DFT results

V₂Ni₃PtSi₆ [Fmm2, no. 42] / DFT (r2SCAN) (remark: doubtful: the reference from which the result counts may be unsound) / ΔE_mix vs. P4̄m2 VNi₂Si₃ and P4̄m2 VPt₂Si₃: 4.669 meV atom⁻¹
LiNbFeSn [F4̄3m, no. 216] / DFT (r2SCAN) / orientationally averaged effective hole mass (harmonic average): 0.854 mₑ
Fe₂SSe [P4mm, no. 99] / PBEsol+DMFT / largest lasting magnetic moment of any d shell in the paramagnetic regime: 0.363 Bohr magnetons / maximum instantaneous local moment of a d shell: 1.850 Bohr magnetons
SnSi₄CGe₄ [I4̄m2, no. 119], P_C center, sublattice concentration 1/5 / r2SCAN+SOC / density of electronic states g(E) within roughly 0.4 eV on either side of the Fermi level: 0.142 states/eV per atom
Hf₅TiC₆ [P3̄m1, no. 164], Bᵢ⁰ center, cell size N_atoms = 36 / r2SCAN+SOC / density of electronic states g(E) within roughly 0.4 eV on either side of the Fermi level: 0.181 states/eV per atom
Cd₄HgS₄Se [R3m, no. 160], (112̄0) slab, 6.2 Å slab / hybrid DFT (HSE06) / E_vac − E_VBM: 6.29 eV
Sc4HfN4 [R-3m], neutral N vacancy (next to 3 Hf and 3 Sc), 36-atom cell / DFT (r2SCAN) / density of electronic states g(E) within roughly 0.4 eV on either side of the Fermi level: 0.355 states/eV per atom
MnGeTe₃ [R3̄, no. 148], two-dimensional structure, 1L / DFT (r2SCAN) / net magnetization: 0.80 Bohr magnetons per atom
CsScMnBr₆ [P312, no. 149], (112̄0) slab, 6.8 Å slab / DFT-PBEsol / E_vac − E_VBM: 6.11 eV
Ti2AlSn [P4/mmm], Mo substituting for Ti, 1 in 16 / HSEsol / density of electronic states g(E) within roughly 0.4 eV on either side of the Fermi level: 0.464 states/eV per atom
cadmium pyrophosphate (Cd₂P₂O₇) [P1̄, no. 2], V_O⁰ center (site 5 of 7), 44-atom supercell, elemental reference states / DFT-PBEsol / ΔE_f: 4.24 eV
Sr₇In₃O₂ [P2/m, no. 10] / DFT (r2SCAN) / density of electronic states g(E) within roughly 0.4 eV on either side of the Fermi level: 0.417 states/eV per atom
Ba₈AuIn₂ [C2/m, no. 12], (001) slab, 22.7 Å slab / vdW-DF2 (remark: doubtful: the cells may differ in a second way, such as a distortion that only some of them made, so their differences needn't come from the stated change) / vacuum work function: 0.71 eV
Cu₆ZnGa [P6̄m2, no. 187] / DFT-PBEsol / density of electronic states g(E) within roughly 0.4 eV on either side of the Fermi level: 0.293 states/eV per atom
SnGeSSe [P2₁/m, no. 11] / MS2 / calculated bandgap: 0.89 eV
Ni₂CoCu₅Al₈ [Amm2, no. 38] / DFT (r2SCAN) / mean interatomic distance between cobalt and its 8 nearest neighbouring atoms: 2.494 Å
murdochite-type Mg₆MnO₈, Na_Mg center, Na doping level: 16.7% / TM / cell spin magnetic moment: 2 Bohr magnetons / largest atomic spin magnetic moment: 2.075 Bohr magnetons
SrAgAl₆ [P4/mmm, no. 123], Zn_Ag center, sublattice concentration 1/4 / DFT (r2SCAN) / substitutional energy: 0.22 eV
Zr₂NbSi₂ [P4/mbm, no. 127] / DFT (r2SCAN) / lattice parameter along the a axis: 6.882 Å / lattice parameter c: 3.749 Å / ρ: 6.200 g/cm³ / average nearest-neighbor distance: 2.594 Å / minimum atomic pair distance r_min: 2.421 Å
Hf₂ZrN₂ [R3m, no. 160] / v2-sregTM / density of electronic states g(E) within roughly 0.4 eV on either side of the Fermi level: 0.393 states/eV per atom
Cr5Al8 [R3m], Ga substituting for Al (next to 9 Al and 3 Cr), 1 in 16 / AM05 (remark: doubtful: it includes the strain energy of another functional's geometry) / substitutional energy: 0.18 eV
BeCu2SiTe4 [I-42m], Pd substituting for Cu, 1 in 8 / DFT (r2SCAN) / substitutional energy: 0.25 eV
RhCo2Ni [P3m1], (11-20) surface, 7.7 Å film / DFT (r2SCAN) / vacuum work function: 4.36 eV
Mn₂Pd₆Sn [P1̄, no. 2] / DFT-PBEsol / density of electronic states g(E) within roughly 0.4 eV on either side of the Fermi level: 0.558 states/eV per atom / largest atomic spin magnetic moment: 3.797 Bohr magnetons
Sr₃Zn₈Ga₃ [P1̄, no. 2], Znᵢ⁰ center, 28-atom supercell, elemental reference states / r2SCAN+rVV10 / ΔE_f: -0.27 eV
Sc₅Sb₄Se [Immm, no. 71], Sb_Sc⁰ center (site 2 of 3), 30-atom supercell, elemental reference states / DFT-PBEsol / ΔE_f: 3.17 eV
Au₃Cu₁₃ [Amm2, no. 38], Ga_Au center (next to 2 Au and 10 Cu), sublattice concentration 1/6 / DFT-PBEsol / density of electronic states g(E) within roughly 0.4 eV on either side of the Fermi level: 0.291 states/eV per atom
Cd₃HgS₃Te [Pmm2, no. 25], Bi_S center (site 2 of 3), sublattice concentration 1/12 / hybrid DFT (HSE06) / calculated energy separation between the highest filled and lowest empty states: 0.000 eV
Pt₂Ga₃ [C2/m, no. 12] / SG4 / density of electronic states g(E) within roughly 0.4 eV on either side of the Fermi level: 0.243 states/eV per atom
Hf₃TiS₄Se₄ [Pm, no. 6] / HSE06+D3 / average layer-to-layer distance: 6.166 Å
Ga₇P₃As₄ [R3m, no. 160], V_Ga⁰ center (site 5 of 7), cell size N_atoms = 42 / DFT-PBEsol (remark: doubtful) / cell spin magnetic moment: 0.250 Bohr magnetons / largest atomic spin magnetic moment: 0.046 Bohr magnetons
Al₂SnSe [I4̄2d, no. 122] / PET-OMAD-S+D3(BJ) (machine-learned potential) / elastic stiffness c44: 28.48 GPa / frequency of the highest optical mode at Γ in the computed cell: 347.7 1/cm / polycrystalline Poisson's ratio ν (Hill average): 0.313 / v_L (polycrystal): 4.571 km s⁻¹ / v_t (polycrystal): 2.383 km s⁻¹ / Debye temperature (elastic): 268.6 K